Computed values

- tetragonal Zn2Hg2BeSe5 (I-4m2), uniaxial strain ε = -1.2% along [100]: r²SCAN (remark: without LO-TO splitting) highest zone-center phonon frequency 477 cm-1
- HfTiW4 (F-43m): GGA-PBEsol density of states within about 0.4 eV of the Fermi level 0.478 states/eV per atom, highest zone-centre vibration of the computed cell 284.7 cm⁻¹
- alpha-V2Zn2O7, biaxially strained by +3% in the (001) plane: r²SCAN0 calculated band gap 5.17 eV
- LaZrB4 (P6/mmm): HSE density of states within about 0.2 eV of the Fermi level 0.225 states/eV per atom
- cubic Pd2TiMg (Fm-3m): rSCAN calculated band gap 0.00 eV
- trigonal GeSi10C (P3m1): GFN1-xTB (tight binding) volume 20.3 Å³/atom
- In2Ga2AlSb5 (R3m): GGA-PBEsol volume 31.1 Å³/atom
- rhombohedral ordered Cd0.6Hg0.4Se0.2Te0.8 (R3m), biaxially strained by -2.4% in the (10-10) plane: r²SCAN (remark: without LO-TO splitting) highest zone-center phonon frequency 170 cm-1
- tetragonal GaNi2Ti3 (P4/mmm): r²SCAN formation energy -0.40 eV/atom
- monoclinic Zn3SbI3 (Pm): MS-PBEl mean electron effective mass 0.17 m_e
- rhombohedral CdMg2TeO6 (R3): HSE (remark: doubtful: it includes the strain energy of another functional's geometry) formation energy -1.81 eV/atom
- tetragonal ordered Cs0.25K0.25Rb0.5NaTe (I4mm): HSE calculated band gap 2.76 eV
- rhombohedral ordered InSe0.75S0.25 (R3m): r²SCAN+D3(BJ) lowest optical phonon at the zone centre (negative if imaginary) 18.46 cm⁻¹
- tetragonal NiMnFe (I4mm), with the lattice vectors of FePdNi: GGA-PBEsol density of states within about 0.2 eV of the Fermi level 1.052 states/eV per atom, mean Fermi velocity 2.386 10⁵ m/s, spin polarisation near the Fermi level -24.19 %, largest spin moment on one atom 3.183 μB
- Sc6InN7 (R-3): r²SCAN+rVV10 (remark: doubtful: it includes the strain energy of another functional's geometry) formation energy -1.95 eV/atom
- cubic MoP (Fm-3m): r²SCAN density of states within about 0.2 eV of the Fermi level 1.211 states/eV per atom, mean Fermi velocity 3.929 10⁵ m/s, energy relative to the WC type structure 709.4 meV/atom
- trigonal Al5InAsSb5 (P3m1): MS1 formation energy -0.25 eV/atom
- cubic GaRh2Li (Fm-3m): PBEsol+SOC density of states within about 0.2 eV of the Fermi level 0.772 states/eV per atom, mean Fermi velocity 4.912 10⁵ m/s
- tetragonal GaZnPd4Sc2 (P4/mmm): r²SCAN density 8.534 g/cm³, mean distance to the nearest neighbour 2.739 Å, lattice constant a 4.455 Å, lattice constant c 6.379 Å, mean distance from the Pd site to its 8 nearest neighbours 2.740 Å
- cubic PtPdSb (F-43m): HSE formation energy -0.39 eV/atom
- monoclinic I (P2/c), biaxially strained by -2% in the (001) plane: rVV10 energy relative to the unstrained cell 1.189 meV/atom, mean in-plane stress, positive in tension -0.229 GPa
- tetragonal AlCuHf (P4/nmm): GGA-PBEsol density of states within about 0.2 eV of the Fermi level 0.647 states/eV per atom, shear modulus (Hill average) 42.39 GPa, Young's modulus (Hill average) 114.0 GPa, elastic constant C11 158.9 GPa, elastic constant C12 80.51 GPa, elastic constant C13 112.6 GPa
- cubic RhRuP (F-43m): r²SCAN volume 13.9 Å³/atom
- cubic CdAu2Sc (Fm-3m): r²SCAN volume 18.9 Å³/atom